DFT results

## Pa$_{2}$LiNa$_{3}$S$_{6}$ (C2/m, #12)
r²SCAN results
average Bader volume of Na: 9.4 Å³
average Bader volume of Li: 4.2 Å³
average Bader volume of Pa: 20.1 Å³
average Bader volume of S: 34.0 Å³

## AlZn$_{6}$Ti (Cmmm, #65)
r²SCAN results
average Bader volume of Ti: 11.3 Å³
average Bader volume of Zn: 15.9 Å³
average Bader volume of Al: 11.0 Å³

## CuRhMg$_{5}$ (Cmcm, #63)
r²SCAN results
average Bader volume of Mg: 7.6 Å³
average Bader volume of Rh: 55.2 Å³
average Bader volume of Cu: 36.8 Å³

## kagome-staircase V$_{2}$Ni$_{3}$O$_{8}$
r²SCAN+U results
average Bader volume of Ni: 8.5 Å³
average Bader volume of V: 7.4 Å³
average Bader volume of O: 12.3 Å³

## La$_{5}$Si$_{2}$As$_{2}$ (Cmce, #64)
r²SCAN+rVV10 results
average Bader volume of La: 24.3 Å³
average Bader volume of Si: 29.8 Å³
average Bader volume of As: 34.0 Å³

## TbNd$_{2}$Rb$_{3}$O$_{6}$ (C2/m, #12)
r²SCAN results
average Bader volume of Rb: 24.1 Å³
average Bader volume of Nd: 17.3 Å³
average Bader volume of Tb: 14.6 Å³
average Bader volume of O: 16.5 Å³

## Nd$_{2}$(C$_{2}$O$_{4}$)(HPO$_{3}$)$_{2}$·4H$_{2}$O (P$\bar{1}$, #2)
r²SCAN results
average Bader volume of Nd: 16.0 Å³
average Bader volume of H: 3.6 Å³
average Bader volume of C: 5.0 Å³
average Bader volume of P: 3.7 Å³
average Bader volume of O: 17.3 Å³

## Mn4CrSe8 (R-3m)
r²SCAN results
average Bader volume of Mn: 10.8 Å³
average Bader volume of Cr: 11.1 Å³
average Bader volume of Se: 28.1 Å³

## ReH$_{2}$Cl$_{6}$ (C2/c, #15)
r²SCAN+rVV10 results
average Bader volume of Re: 13.5 Å³
average Bader volume of H: 4.0 Å³
average Bader volume of Cl: 29.2 Å³

## Ir$_{2}$SnS$_{5}$ (P2/m, #10)
r²SCAN+rVV10 results
average Bader volume of Sn: 18.4 Å³
average Bader volume of Ir: 16.1 Å³
average Bader volume of S: 20.9 Å³

## MnKAs$_{2}$O$_{7}$ (P$\bar{1}$, #2)
r²SCAN+U results
average Bader volume of K: 20.7 Å³
average Bader volume of Mn: 7.9 Å³
average Bader volume of As: 7.9 Å³
average Bader volume of O: 16.0 Å³

## Cr$_{13}$W$_{3}$ (Amm2, #38)
r²SCAN results
average Bader volume of W: 17.7 Å³
average Bader volume of Cr: 12.4 Å³

## Ba$_{2}$SiP$_{4}$-oP56
r²SCAN+rVV10 results
average Bader volume of Ba: 27.4 Å³
average Bader volume of Si: 8.9 Å³
average Bader volume of P: 29.5 Å³

## Nd$_{7}$Li$_{8}$Ge$_{10}$ (Cmmm, #65)
r²SCAN results
average Bader volume of Li: 3.5 Å³
average Bader volume of Nd: 22.1 Å³
average Bader volume of Ge: 32.8 Å³

## C$_{6}$H$_{12}$N$_{2}$O$_{2}$S (P$\bar{1}$, #2)
r²SCAN+rVV10 results
average Bader volume of C: 7.2 Å³
average Bader volume of H: 5.1 Å³
average Bader volume of O: 15.4 Å³
average Bader volume of N: 12.3 Å³
average Bader volume of S: 30.4 Å³

## GaNiSr (C2/m, #12)
r²SCAN results
average Bader volume of Sr: 20.2 Å³
average Bader volume of Ni: 20.6 Å³
average Bader volume of Ga: 24.1 Å³

## UHgBaBr$_{6}$ (P$\bar{3}$1c, #163)
r²SCAN+rVV10 results
average Bader volume of Ba: 29.7 Å³
average Bader volume of Hg: 43.3 Å³
average Bader volume of U: 20.3 Å³
average Bader volume of Br: 42.6 Å³

## Fe$_{8}$Ti$_{3}$Y (R3m, #160)
r²SCAN results
average Bader volume of Y: 13.9 Å³
average Bader volume of Ti: 11.6 Å³
average Bader volume of Fe: 15.2 Å³

## Ti6Ni16Si7 (Fm-3m)
r²SCAN results
average Bader volume of Ti: 10.5 Å³
average Bader volume of Ni: 12.4 Å³
average Bader volume of Si: 11.2 Å³

## Sn3TeSeS (P2_1/m, monoclinic)
r²SCAN+rVV10 results
average Bader volume of Sn: 25.4 Å³
average Bader volume of Te: 38.7 Å³
average Bader volume of Se: 30.2 Å³
average Bader volume of S: 25.1 Å³

## C$_{4}$H$_{12}$Cl$_{4}$S$_{2}$Zr (Cc, #9)
r²SCAN+rVV10 results
average Bader volume of Zr: 12.2 Å³
average Bader volume of C: 11.0 Å³
average Bader volume of H: 6.5 Å³
average Bader volume of S: 23.1 Å³
average Bader volume of Cl: 33.1 Å³

## C10H10AuN2O2S8 (P21/c)
r²SCAN+rVV10 results
average Bader volume of N: 10.1 Å³
average Bader volume of H: 5.0 Å³
average Bader volume of Au: 21.8 Å³
average Bader volume of C: 8.4 Å³
average Bader volume of O: 15.5 Å³
average Bader volume of S: 25.9 Å³

## AuNb$_{4}$Ta$_{3}$ (Pmmm, #47)
r²SCAN results
average Bader volume of Ta: 18.4 Å³
average Bader volume of Nb: 16.5 Å³
average Bader volume of Au: 22.1 Å³

## Ba$_{3}$SbO (Pm$\bar{3}$m, #221)
r²SCAN+rVV10 results
average Bader volume of Ba: 28.5 Å³
average Bader volume of Sb: 54.0 Å³
average Bader volume of O: 15.4 Å³

## CuGa2AsSe2 (I-4m2)
r²SCAN results
average Bader volume of Cu: 15.2 Å³
average Bader volume of Ga: 15.8 Å³
average Bader volume of As: 28.5 Å³
average Bader volume of Se: 28.8 Å³

## Pd8In2Al (Immm)
r²SCAN results
average Bader volume of Pd: 17.7 Å³
average Bader volume of In: 14.8 Å³
average Bader volume of Al: 6.1 Å³

## LuCa$_{2}$SbO$_{6}$ (R$\bar{3}$, #148)
r²SCAN results
average Bader volume of Ca: 12.3 Å³
average Bader volume of Lu: 11.6 Å³
average Bader volume of Sb: 8.7 Å³
average Bader volume of O: 14.3 Å³

## C$_{20}$H$_{39}$N$_{5}$O$_{7}$ (P1, #1)
r²SCAN+rVV10 results
average Bader volume of C: 7.6 Å³
average Bader volume of H: 5.8 Å³
average Bader volume of O: 17.8 Å³
average Bader volume of N: 10.5 Å³

## Pd$_{3}$Ni$_{2}$O$_{8}$ (C2/m, #12)
r²SCAN+U results
average Bader volume of Ni: 9.8 Å³
average Bader volume of Pd: 10.8 Å³
average Bader volume of O: 11.3 Å³

## Ta$_{3}$RhS$_{6}$ (P6$_{3}$22, #182)
r²SCAN results
average Bader volume of Rh: 14.4 Å³
average Bader volume of Ta: 13.0 Å³
average Bader volume of S: 20.0 Å³

## ScP$_{3}$O$_{9}$ (Cc, #9)
r²SCAN results
average Bader volume of Sc: 8.3 Å³
average Bader volume of P: 2.8 Å³
average Bader volume of O: 16.8 Å³

## Zn$_{3}$SrAs$_{3}$ (P6$_{3}$/m, #176)
r²SCAN+rVV10 results
average Bader volume of Sr: 18.5 Å³
average Bader volume of Zn: 16.6 Å³
average Bader volume of As: 30.3 Å³